Simulation summary

According to DFT-r2SCAN, a neutral zirconium-on-magnesium antisite defect in MgZr3Ti2 (space group P4/mmm) (supercell size: 24 atoms) has a density of states within about 0.4 eV of the Fermi level of 1.191 states/eV per atom.
According to r2SCAN+rVV10, the (1 0 1) surface plane of L10 VRh (8.7 Å thick layer) has a density of states within about 0.2 eV of the Fermi level of 1.113 states/eV per atom.
According to r2SCAN-L, Ir3Co (space group I4/mmm) has a density of states within about 0.2 eV of the Fermi level of 1.085 states/eV per atom, a mean Fermi velocity of 4.140 10⁵ m/s, a spin polarisation near the Fermi level of -9.81 % and a largest spin moment on one atom of 1.643 μB.
According to DFT-HSE06, a copper-on-zinc substitution in Ag4Zn (space group C2/m) (1-in-7 replacement) has a substitution energy of 0.29 eV.
At the DFT-HSE06 level, neutral interstitial cadmium in Cd4OF6 (space group P42/nmc) (vs. pure elements, 44 atoms/cell) (remark: doubtful: it includes the strain energy of another functional's geometry) shows a defect formation energy of 2.92 eV.
At the DFT-r2SCAN level, the (0001) surface of TaAlSi (space group P3212) (6.7 Å film) shows a density of states within about 0.2 eV of the Fermi level of 0.650 states/eV per atom.
At the DFT-r2SCAN level, Co3GaAlIn2 (space group C2/m) shows a mean distance from Al to its 6 nearest neighbours of 2.556 Å and a mean distance from In to its 6 nearest neighbours of 2.580 Å.
According to DFT-HSE06, a thin (0001)-oriented layer of Mg3YCu3 (~9 Å thick, indexed on the ordered crystal's axes, outermost Mg replaced by Li) has a work function of 3.26 eV.
According to BEEF-vdW, a chlorine-on-tellurium substitution in FrKAg2Te2 (space group P-3m1) (1-in-8 replacement) (remark: doubtful: it includes the strain energy of another functional's geometry) has a substitution energy of -0.03 eV.
At the HSEsol level, Pt5SbSi (space group P4/mmm) shows a volume of 15.6 Å³ per atom.
At the DFT-r2SCAN level, the (11-20) surface of CaAlSiH (space group P3m1) (4.1 Å film) shows a calculated smallest direct gap of 1.207 eV.
According to DFT-HSE06, the (10-10) surface of PtNi3 (space group R-3m) (6.8 Å film) has a calculated band gap of 0.00 eV.